First-principles data

Within HSE06 on r2SCAN geometries, an O atom (bonded to 3 In at 2.09 to 2.17 Å) in amorphous indium gallium oxide with an atomic In:Ga ratio of 2:1 (melt-quench model no. 1, without defects) (remark: such values missed their lab check; a learned potential made the glass) is found to have a NQCC C_Q for ¹⁷O of 4.02 MHz.
Within r2SCAN with semicore states, an O atom (bonded to 2 In and 1 Ga at 1.86 to 2.19 Å) in amorphous phase of In-Ga-Zn-O with 3:1:1 cation stoichiometry (melt-quench model no. 2, without defects) (remark: such values missed their lab check; a learned potential made the glass) is found to have a NQCC C_Q for ¹⁷O of 4.79 MHz.
An O atom (bonded to 2 In and 1 Ga; 3.28 Å from the defect) at interstitial H (charge -1; as a hydroxyl; nearest metals Zn at 2.3 Å, Ga at 2.3 Å, In at 2.6 Å, Ga at 2.7 Å and Ga at 3.2 Å) in amorphous-phase InGaZnO₄ was studied in DFT (r2SCAN) (remark: such values missed their lab check; a learned potential made the glass; it may ionize in a larger cell; metals trap two of the electrons, and in HSE06 such forms are almost never as stable as charge +1; includes a lasting rearrangement of the glass), where its NQCC C_Q for ¹⁷O equals 6.07 MHz and its quadrupole asymmetry parameter η equals 0.51.
An O atom (bonded to 1 In, 1 Ga and 1 Zn; 3.50 Å from the defect) at interstitial H (charge -1; as a hydroxyl; nearest metals Zn at 2.5 Å, Zn at 2.5 Å, Zn at 2.5 Å, Ga at 3.2 Å and Ga at 3.2 Å) in amorphous phase of In-Ga-Zn-O with 1:2:1 cation stoichiometry was studied in HSE06 on r2SCAN geometries (remark: such values missed their lab check; a learned potential made the glass; metals trap two of the electrons, and in HSE06 such forms are almost never as stable as charge +1; includes a lasting rearrangement of the glass), where its NQCC C_Q for ¹⁷O equals 5.09 MHz.
An O atom (bonded to 3 In; to 4 In without the defect; 2.79 Å from the defect) at an O vacancy (charge +2; the missing O was bonded to 3 In; nearest metals In at 2.2 Å, In at 2.4 Å, In at 2.6 Å, In at 3.2 Å and In at 3.6 Å) in amorphous In2O3 was studied in DFT (r2SCAN) (remark: such values missed their lab check; a learned potential made the glass), where its NQCC C_Q for ¹⁷O equals 5.39 MHz and its quadrupole asymmetry parameter η equals 0.26.
An O atom (bonded to 3 In and 1 Zn; 2.95 Å from the defect) at an O vacancy (charge +2; the missing O was bonded to 2 In and 2 Zn; nearest metals Zn at 1.9 Å, In at 2.2 Å, In at 2.3 Å, Zn at 2.5 Å and In at 3.6 Å) in amorphous phase of In-Ga-Zn-O with 3:1:2 cation stoichiometry was studied in LAK on r2SCAN geometries (remark: such values missed their lab check; a learned potential made the glass), where its NQCC C_Q for ¹⁷O equals 3.00 MHz.
An O atom (bonded to 3 Ga; 2.55 Å from the defect) at an O vacancy holding two H (charge 0; as two H on metals; the missing O was bonded to 3 Ga; nearest metals Ga at 1.6 Å, Ga at 2.2 Å, Ga at 3.1 Å, Zn at 3.2 Å and Ga at 3.3 Å) in amorphous gallium zinc oxide with an atomic Ga:Zn ratio of 2:1 was studied in DFT (r2SCAN) (remark: such values missed their lab check; a learned potential made the glass), where its NQCC C_Q for ¹⁷O equals 5.02 MHz and its quadrupole asymmetry parameter η equals 0.52.
Within LAK on r2SCAN geometries, an O atom (bonded to 1 In, 1 Ga and 2 Zn at 1.85 to 2.28 Å) in amorphous phase of In-Ga-Zn-O with 1:4:1 cation stoichiometry (melt-quench model no. 1, without defects) (remark: such values missed their lab check; a learned potential made the glass) is found to have a NQCC C_Q for ¹⁷O of -3.00 MHz.
Within LAK on r2SCAN geometries, an O atom (bonded to 1 In, 1 Ga and 1 Zn; 3.79 Å from the defect) at an O vacancy holding one H (charge +1; as H on metal; the missing O was bonded to 4 In; nearest metals In at 2.0 Å, In at 2.1 Å, In at 2.2 Å, In at 2.8 Å and In at 3.7 Å) in amorphous phase of In-Ga-Zn-O with 4:1:1 cation stoichiometry (remark: such values missed their lab check; a learned potential made the glass) is found to have a NQCC C_Q for ¹⁷O of 4.14 MHz.
Within DFT (r2SCAN), an O atom (bonded to 2 In and 1 Zn at 1.91 to 2.07 Å) in amorphous phase of In-Ga-Zn-O with 2:2:1 cation stoichiometry (melt-quench model no. 5, without defects) (remark: such values missed their lab check; a learned potential made the glass; the sign means little, as η is near 1) is found to have a NQCC C_Q for ¹⁷O of 4.07 MHz and a quadrupole asymmetry parameter η of 0.94.
Within LAK on r2SCAN geometries, an O atom (bonded to 1 In and 4 Zn; to 1 In and 3 Zn without the defect; 3.99 Å from the defect) at interstitial H (charge -1; as H on metal; nearest metals Zn at 1.6 Å, Zn at 1.9 Å, Zn at 2.4 Å, Zn at 2.4 Å and Zn at 2.9 Å) in amorphous indium zinc oxide with an atomic In:Zn ratio of 1:5 (remark: such values missed their lab check; a learned potential made the glass; usually not the lowest form at this charge) is found to have a NQCC C_Q for ¹⁷O of 2.11 MHz.
An O atom (bonded to 3 In at 2.03 to 2.16 Å) in amorphous phase of In-Ga-Zn-O with 10:1:1 cation stoichiometry (melt-quench model no. 2, without defects) was studied in DFT (r2SCAN) (remark: such values missed their lab check; a learned potential made the glass), where its NQCC C_Q for ¹⁷O equals 5.13 MHz and its quadrupole asymmetry parameter η equals 0.42.
Within DFT (r2SCAN), an O atom (bonded to 2 Ga and 1 Zn; 2.90 Å from the defect) at an O vacancy holding one H (charge -1; as H on metal; the missing O was bonded to 1 In and 3 Zn; nearest metals Zn at 1.6 Å, Zn at 1.8 Å, In at 2.0 Å, Zn at 2.1 Å and Zn at 3.5 Å) in amorphous In-Ga-Zn oxide (In:Ga:Zn = 1:1:4) (remark: such values missed their lab check; a learned potential made the glass; it may ionize in a larger cell; metals trap two of the electrons, and in HSE06 such forms are almost never as stable as charge +1) is found to have a NQCC C_Q for ¹⁷O of 3.69 MHz and a quadrupole asymmetry parameter η of 0.44.
Within DFT (r2SCAN), an O atom (bonded to 2 In and 2 Zn; 2.83 Å from the defect) at an O vacancy holding one H (charge +1; as H on metal; the missing O was bonded to 1 In, 1 Ga and 1 Zn; nearest metals Zn at 1.8 Å, In at 2.2 Å, Ga at 2.7 Å, Zn at 3.3 Å and Zn at 3.7 Å) in amorphous phase of In-Ga-Zn-O with 1:3:2 cation stoichiometry (remark: such values missed their lab check; a learned potential made the glass) is found to have a NQCC C_Q for ¹⁷O of 3.14 MHz and a quadrupole asymmetry parameter η of 0.27.
Within r2SCAN with semicore states, an O atom (bonded to 3 Ga at 1.86 to 1.89 Å) in amorphous indium gallium oxide with an atomic In:Ga ratio of 1:5 (melt-quench model no. 2, without defects) (remark: such values missed their lab check; a learned potential made the glass) is found to have a NQCC C_Q for ¹⁷O of 5.01 MHz.
An O atom (bonded to 2 In and 2 Ga; 3.37 Å from the defect) at an O vacancy holding one H (charge -1; as H on metal; the missing O was bonded to 2 In and 2 Ga; nearest metals In at 1.5 Å, Zn at 1.7 Å, In at 2.3 Å, Ga at 2.8 Å and Ga at 3.7 Å) in amorphous phase of In-Ga-Zn-O with 4:2:3 cation stoichiometry was studied in HSE06 on r2SCAN geometries (remark: such values missed their lab check; a learned potential made the glass; metals trap two of the electrons, and in HSE06 such forms are almost never as stable as charge +1), where its NQCC C_Q for ¹⁷O equals 2.80 MHz.
Within LAK on r2SCAN geometries, an O atom (bonded to 4 In; 3.21 Å from the defect) at interstitial H (charge -1; as H on metal; nearest metals In at 1.9 Å, In at 2.0 Å, Ga at 2.8 Å, Ga at 3.0 Å and In at 3.5 Å) in amorphous phase of In-Ga-Zn-O with 3:2:1 cation stoichiometry (remark: such values missed their lab check; a learned potential made the glass; the structure isn't a minimum in HSE06; usually not the lowest form at this charge) is found to have a NQCC C_Q for ¹⁷O of 2.91 MHz.
Within r2SCAN with semicore states, an O atom (bonded to 3 In and 1 Zn at 1.90 to 2.28 Å) in amorphous indium zinc oxide with an atomic In:Zn ratio of 2:1 (melt-quench model no. 2, without defects) (remark: such values missed their lab check; a learned potential made the glass) is found to have a NQCC C_Q for ¹⁷O of -0.88 MHz.
An O atom (bonded to 1 In and 3 Zn; 3.56 Å from the defect) at an O vacancy (charge +2; the missing O was bonded to 1 In and 2 Zn; nearest metals In at 2.4 Å, Zn at 2.4 Å, Zn at 2.7 Å, In at 3.6 Å and In at 3.7 Å) in amorphous indium zinc oxide with an atomic In:Zn ratio of 5:1 was studied in LAK on r2SCAN geometries (remark: such values missed their lab check; a learned potential made the glass), where its NQCC C_Q for ¹⁷O equals -2.60 MHz.
Within LAK on r2SCAN geometries, an O atom (bonded to 1 In and 3 Zn; 3.39 Å from the defect) at an O vacancy (charge 0; the missing O was bonded to 3 In; nearest metals In at 1.8 Å, In at 1.9 Å, In at 2.7 Å, Zn at 3.0 Å and Zn at 3.3 Å) in amorphous In-Zn oxide (In:Zn = 1:1) (remark: such values missed their lab check; a learned potential made the glass) is found to have a NQCC C_Q for ¹⁷O of -2.03 MHz.
An O atom (bonded to 3 In and 1 Ga; 2.84 Å from the defect) at an O vacancy (charge 0; the missing O was bonded to 1 In and 2 Ga; nearest metals Ga at 1.6 Å, Ga at 1.9 Å, In at 2.0 Å, Ga at 3.2 Å and In at 3.2 Å) in amorphous In-Ga oxide (In:Ga = 3:1) was studied in HSE06 on r2SCAN geometries (remark: such values missed their lab check; a learned potential made the glass), where its NQCC C_Q for ¹⁷O equals -2.27 MHz.
An O atom (bonded to 1 In and 2 Zn; 2.95 Å from the defect) at interstitial H (charge -1; as H on metal; nearest metals Zn at 1.7 Å, In at 1.9 Å, Zn at 3.2 Å, Ga at 3.3 Å and Ga at 3.3 Å) in amorphous phase of In-Ga-Zn-O with 1:1:2 cation stoichiometry was studied in HSE06 on r2SCAN geometries (remark: such values missed their lab check; a learned potential made the glass; usually not the lowest form at this charge), where its NQCC C_Q for ¹⁷O equals 3.86 MHz.
An O atom (bonded to 1 In and 2 Ga at 1.80 to 2.14 Å) in amorphous indium gallium oxide with an atomic In:Ga ratio of 1:1 (melt-quench model no. 4, without defects) was studied in DFT (r2SCAN) (remark: such values missed their lab check; a learned potential made the glass), where its NQCC C_Q for ¹⁷O equals 5.91 MHz and its quadrupole asymmetry parameter η equals 0.24.
An O atom (bonded to 1 Ga and 3 Zn; 3.99 Å from the defect) at an O vacancy holding two H (charge +2; as one H on metal and a hydroxyl; the missing O was bonded to 1 In, 1 Ga and 2 Zn; nearest metals Ga at 1.9 Å, Zn at 2.0 Å, Zn at 2.2 Å, In at 3.1 Å and Ga at 3.5 Å) in amorphous phase of In-Ga-Zn-O with 1:3:6 cation stoichiometry was studied in HSE06 on r2SCAN geometries (remark: such values missed their lab check; a learned potential made the glass), where its NQCC C_Q for ¹⁷O equals 3.36 MHz.